| Compound | Symmetry | System | Functional | Remark | Result |
|---|---|---|---|---|---|
| gaseous MoF2(NH2)⁺ | - | triplet, cation of: amidodifluoromolybdenum | ωB97X-D3(BJ) | - | ZPVE 0.808 eV; harmonic wavenumber of the lowest-frequency vibration 37 cm^-1; highest vibrational frequency in the harmonic approximation 3545 cm^-1 |
| pristine monoclinic HfO2(-111) | - | surface Hf atom (bonded to 6 O, and to F of the adsorbate; 0.8 Å below the adsorbate-free surface's top heavy atom) beside intact adsorbed MoF6, adsorbed at a surface density of 0.76 × 10¹⁴ per cm² | HSE06 ΔSCF on r2SCAN+rVV10 geometries | its lab check passed, but had no case like this; at best metastable, as a reacted form is lower; less sure for a transition metal in a compound | Hf 4f7/2 CLS relative to the substrate component -0.03 eV |
| H-terminated Si(111) with one H per top-layer Si atom | - | etch step H2O2(g) → H2O (near the surface, with no covalent bond to it) + O (on its neighbour Si and the site's own Si), with the surface's Si-Si (the named bond) parted (the first reaction of H2O2 near the Si-Si back bond of (*Si)2Si(OH)2; once the site has reacted with 1 H2O), 1.15 nm² slab cell | HSE06-D3(BJ)//r2SCAN+rVV10 with a CCSD(T) cluster correction | r2SCAN+rVV10 missed its lab check on barriers; another bond may react more easily | intrinsic barrier from the adsorbed state 0.98 eV; relative energy of the transition state, with the separated reactants as zero 0.49 eV; reverse reaction barrier 6.16 eV |
| amorphous SiO2 with 4.1 OH per nm² | - | Cl atom (in BCl; bonded to B) of the adsorbed product of the step O-H* + O-BCl2* → (O)2BCl* + HCl (earlier: BCl3 binds at O-H and loses Cl as HCl), coverage 0.69 per nm² | r2SCAN+rVV10 | one small patch, and a learned potential made the glass; the surface is metastable, as it has a lower form; the product may have lower forms | Cl–B bond length 1.76 angstrom; Δz above the uppermost heavy atom of the adsorbate-free surface 1.8 angstrom |
| cubic diamond (carbon) | - | Nb at a substitutional site (Nb_{C}), defect conc. 1E20/cm3, q = -1, 2 unpaired e⁻, excl. free-carrier scattering | HSE06 (partly with r2SCAN force constants) + T-matrix and Boltzmann transport | the same calculation in r2SCAN missed its lab check on dopants that give free carriers; leaves out scattering by the defect's spin or reorientation; from a small supercell, whose images affect the defect strongly | lattice thermal conductivity at 300 K with defect scattering from the mass difference only 606 W/(m K); lattice thermal conductivity κ_L at 300 K including only the force-constant perturbation of the defect 713 W/(m K) |
| 4H-silicon carbide | - | substitutional Tc impurity at the Si site (Tc_{Si}), at the h site of Si, total magnetic moment 1 μ_B for q = 0 and 0 μ_B for q = -1 | HSE | such values missed their lab check | 0 K emission peak width (FWHM) for capture of a CBM electron by the 0 charge state 0.32 eV; emission FWHM at 0 K for hole capture in charge state -1 0.33 eV |
| a regular B-N bond near the interface of h-BN on monolayer MoS2 | - | 1.8 Å into the h-BN from interface 1, total charge 0, reaction: among the atoms of B-N + H2, a step that breaks H-H and forms B-H and N-H | HSE06+D3(BJ) | one path at one site in one model; a more direct path may be much lower; an end point may not be fully relaxed; may include a change elsewhere in the stack; not checked against measurements | activation energy of the forward reaction 1.73 eV; E_a,rev 0.55 eV |
| nickel | Fm-3m | atomic O adsorbate on the (111)-oriented surface, O at the A-type step, bound to 2 step-edge Ni, unreconstructed vicinal (557) surface, terrace width 12.0 Å, one O per 7.3 Å of step length | GGA-PBEsol | not checked against measurements; on a coarse k-mesh; may be a saddle | energy above the most favorable binding site at the step 0.29 eV |
| bare Mo(110) | - | reaction AlEt3 → C6H14Al* + H* (by C-H scission; AlEt3 = triethylaluminium) at a full inhibitor layer of aniline (bound by aniline → C6H6N* + ½ H2; 2.6 per nm²), 1.54 nm² cell | optB88-vdW//r2SCAN+rVV10 | not checked against measurements; other bonds change too | ΔE_rxn (separated reactants → adsorbed products) 0.22 eV |
| H_O in a-InZnO (In:Zn = 5:1) | - | site average | HSE | a learned potential made the glass; not checked against measurements; leaves out levels buried in the valence band, so may be too shallow; some of its traps are shallow in r2SCAN, and may ionise in a larger cell | occupied KS defect level relative to the CBM, charge state -1 -0.51 eV |
| gas-phase dissociation Ir(MeCp)(CO)2 → Ir(CO)2 + MeCp | - | - | PBE0-D3(BJ)//ωB97X-D3(BJ) | not checked against measurements | bond dissociation energy D_0 4.10 eV |
| bare W(110) | - | ordered monolayer of the thiol C7H8S (R-SH → RS* + ½ H2, R = benzyl), 4.04 molecules per nm², 2 per cell | BEEF-vdW on rev-vdW-DF2 geometries | not checked against measurements | grafting energy per molecule from the vapour onto the ungrafted surface (favourable when negative) -2.41 eV; bare-surface work function Φ_0 5.07 eV |
| anatase titanium dioxide | I41/amd | substitutional B impurity at the O site (B_{O}), atoms exchanged with reservoirs of the pure elements | HSE | an unsure finite-size correction; not checked against measurements | formation energy (E_F = E_g/2) -4.36 eV; lowest-formation-energy charge state at midgap 5 e; defect formation energy ΔH_D,q (q = +5, E_F = E_V) -13.57 eV |
| the aqueous oxidation of the Si-Si bond of SiF-Si at a corner of a ten-atom cage cut from silicon and capped with H, as on a (111) face (a cluster model of silicon) by HO2⁻ | - | 3 further explicit waters, etchant at 1 mol/L, multistep oxidation | r2SCAN-D4/SMD//B3LYP-D4 | this method missed its lab check | free energy of the pre-reaction complex with respect to the isolated reactants at 25 °C 16.4 kJ/mol; G_rel of the Si–O bond-forming, H-transfer transition state TS1 (25 °C, zero at separated reactants) 39.7 kJ/mol; Gibbs energy change from the separated reactants to the first intermediate (adduct) at 25 °C -6.7 kJ/mol; free energy of intermediate 2, with the bond cleaved and a new group on the centre, relative to the isolated reactants at 25 °C 11.1 kJ/mol; Gibbs energy of the third transition state relative to the separated reactants (Si-O forms, O-O breaks and H transfer, 25 °C) 28.5 kJ/mol; ΔG_PC relative to isolated reactants (T = 25 °C) -501.7 kJ/mol |
| Rh2Si | Pnma | off-center O on Si's site | r2SCAN + defect scattering theory | not checked against measurements | orientationally averaged specific residual resistivity (dilute limit) 63.5 μΩ cm per at.%; a-axis residual resistivity per atomic percent in the dilute limit 71.6 μΩ cm per at.%; b-axis residual resistivity per atomic percent in the dilute limit 67.7 μΩ cm per at.%; residual resistivity increase per at.% of defects along [001], dilute limit 51.3 μΩ cm per at.% |
| F at an interstitial site in amorphous In-Ga-Zn oxide (In:Ga:Zn = 2:1:1 at. ratio) | - | at a site where it rests at charge -1 as a fluoride ion, with F bonded to In at 2.17 Å, Zn at 2.46 Å, In at 2.48 Å, In at 2.56 Å, Fermi level at the conduction band minimum, against ½F2 | DD-PBE0 | a learned potential made the glass; not checked against measurements; one site in one model | formation energy of the defect in the -1 charge state -3.46 eV |
| ZrO2 (polar orthorhombic Pca2₁) doped with Sm on 12.5% of the cation sublattice and charge-balanced by vacancies on 3.12% of O sites | - | 0 GPa, Zr28Sm4O62 quasirandom supercell, single configuration | HSE | a more distorted form of the stress-free polar phase is lower | mean static dielectric constant at fixed strain 26.4; clamped static relative permittivity along a (long axis) 20.8; ε_b at fixed strain (static) 26.5; static relative permittivity ε_r along the polar c-axis at constant strain 31.8 |
| the gas-phase ligand exchange Nb((CH3)3CN)(N(CH3)2)3 + SiH2Cl2 → Nb((CH3)3CN)(N(CH3)2)2Cl + SiH2ClN(CH3)2 | - | - | ωB97M-V//ωB97X-D3(BJ) | not checked against measurements | heat of reaction ΔH at 298 K -78.5 kJ/mol; free enthalpy of reaction Δ_rG at 100 °C and 1 bar -84.0 kJ/mol; free enthalpy of reaction Δ_rG at 200 °C and 1 bar -85.1 kJ/mol; free enthalpy of reaction Δ_rG at 300 °C and 1 bar -86.2 kJ/mol; free enthalpy of reaction Δ_rG at 400 °C and 1 bar -87.2 kJ/mol |
| aqueous conversion of [Co(O2)(H2O)5]⁺ (octahedral, quintet, ligand bound by 1 O) to [Co(O2)(H2O)4]⁺ (octahedral, quintet, ligand bound by 2 O) | - | balanced by liquid water; ligand, in any protonation state: peroxide | ωB97M-V/SMD//B3LYP-D4 with no outer waters | not checked against measurements; a ligand is largely a radical, so the oxidation state is only formal | standard ΔG at 25 °C 5.4 kJ/mol |
| bare RuAl(110) | - | surface Ru atom (bonded to 6 Al and 4 Ru, and to O of the adsorbate; level with the adsorbate-free surface's top heavy atom) beside reacted SiMe3(OMe) (split into C3H9OSi (on Al and Ru) and CH3 (on Al and Ru)), coverage 1.00 per nm² | r2SCAN ΔSCF on r2SCAN+rVV10 geometries | its lab check passed, but had no case like this; other products may be lower | Ru 3d5/2 CLS relative to the substrate component -0.04 eV; Ru 3d5/2 initial-state shift vs. the substrate line 0.08 eV; Ru 3d5/2 final-state shift vs. the substrate line -0.12 eV |
| aluminum | Fm-3m | interstitial N paired with Si substituting for Al, 4.37 Å pair in a 108-site cell, 1 host atom common to both first shells, N–Al coordination number 4 | r²SCAN | not checked against measurements | E_bind (> 0 attractive, < 0 repulsive) -0.026 eV |
| substitutional nitrogen impurity (N_O) in amorphous In-Ga-Zn-O of composition In:Ga:Zn = 3:1:1 | - | original O-site coordination: 1 Zn + 3 In at 2.07, 2.12, 2.16 and 2.22 Å, respectively | DD-PBE0 | a learned potential made the glass; not checked against measurements, and a related check on crystals missed; a single hole may be bound too weakly; one site in one model | effective U of the defect -0.63 eV |
| Ir(MeCp)(cod) adsorbed on Ir(211) | - | cod: 1,5-cyclooctadiene | r2SCAN+rVV10//rev-vdW-DF2 | the same calculation in rev-vdW-DF2 missed its lab check on binding energies | harmonic ΔG_ads at 200 °C, 10 Pa -3.58 eV; harmonic ΔG_ads at 300 °C, 10 Pa -3.26 eV; harmonic ΔG_ads at 400 °C, 10 Pa -2.93 eV |
| single-layer SnTe with the SnS-type structure | - | at +2% strain along the armchair axis with the other axis held, uniform polarization reversal at fixed lattice, s is the path length over all atoms | r2SCAN+rVV10 | not checked against measurements | polar displacement of the metal atoms along the armchair direction at s = 0.06 Å 0.25 angstrom; polar displacement of the metal atoms along the armchair direction at s = 0.14 Å 0.20 angstrom; polar displacement of the metal atoms along the armchair direction at s = 0.21 Å 0.14 angstrom; polar displacement of the metal atoms along the armchair direction at s = 0.29 Å 0.08 angstrom; polar displacement of the metal atoms along the armchair direction at s = 0.37 Å 0.00 angstrom |
| the gas-phase dissociative ionization e⁻ + LaCl3(OMe2) → LaCl3 + Me2O⁺ + 2 e⁻ | - | - | ωB97M-V//ωB97X-D3(BJ) | not checked against measurements | thermochemical threshold at 0 K 10.94 eV |
| amorphous Al2O3 with 7.2 OH/nm² | - | MoO2Cl2 adsorbed on a full inhibitor layer of acetic acid (bound by AcOH + OH* → C2H3O2* + H2O; 5.4 per nm²), less one molecule per cell,, 1.11 nm² periodic slab, gas held at 10 Pa | transition-state theory on optB88-vdW//r2SCAN+rVV10 | not checked against measurements; one patch of a glass that a learned potential made; the reference layer relaxed to a lower form; the slab has a lower form; with estimated vibrations | log10 θ_eq of the intact molecule at 400 °C, neglecting reactions -5.2 |
| aniline adsorbed on fluorinated wurtzite ZnO(10-10), with 11.9 F per nm² | - | molecular adsorption, coverage 0.75 nm⁻² | rev-vdW-DF2//r2SCAN+rVV10 | not checked against measurements; the surface is metastable, as it has a lower form; a bond of the surface opens | adsorption energy, negative when adsorption is favourable -1.24 eV |
| gaseous PH2(NEt2) | - | name: (diethylamino)phosphine | CCSD(T)//ωB97X-D3(BJ) | not checked against measurements | ionisation energy (vertical) 8.53 eV; adiabatic ionization energy 7.67 eV |
| AlN(10-10) fully covered by NH2 on the top Al sites and H on the top N sites, one per site | - | reaction N-H* + Sn(NMe2)4 → N-Sn(NMe2)3* + HNMe2 (first ligand exchange), in-plane supercell area 0.93 nm² | rev-vdW-DF2//r2SCAN+rVV10 | r2SCAN+rVV10 missed its lab check on barriers; a higher saddle may lie on the way; a lower path may exist; crowded by its periodic images | forward reaction barrier from the adsorbed state 1.02 eV; ΔE‡ measured from the infinitely separated reactants 0.28 eV; reverse activation barrier measured from the adsorbed final state 0.54 eV; overall energy barrier including desorption (largest rise from any state to a later one) 1.02 eV |
| RhGe4 | P3121 | r2SCAN-optimized geometry | HSE06 + Boltzmann transport with a constant relaxation time | the same calculation in r2SCAN missed its lab check on Hall coefficients for a constant mean free path; so anisotropic that a polycrystal's value can lie far from the mean | ordinary R_H at 295 K (H ∥ a, low-field limit, negative if electron-like) 11.0 ×10⁻¹⁰ m³/C; low-field ordinary Hall coeff. (295 K, B ∥ c, n-type negative) 24.0 ×10⁻¹⁰ m³/C; orientation-averaged normal Hall coefficient at 295 K (low field, negative for n-type conduction) 15.4 ×10⁻¹⁰ m³/C |
| molybdenum phosphide | P-6m2 | freestanding 0.95-nm-diameter nanowire oriented along the [2-1-10] direction, 16 atoms per unit cell, composition Mo8P8 | RPBE on rescaled r2SCAN geometries | - | maximum atomic magnetic moment 0.74 μB; minimum local magnetic moment (negative if antiparallel to the largest) -0.04 μB; summed site magnetic moments Σm_i per 16-atom cell 1.10 μB |
| TaN | P-62m | interstitial F, most stable site, F next to 4 Ta and 6 N | r²SCAN | - | shortest fluorine-tantalum distance 2.08 angstrom; shortest fluorine-nitrogen distance 2.35 angstrom; distance from F to the nearest ideal Ta lattice site 1.94 angstrom |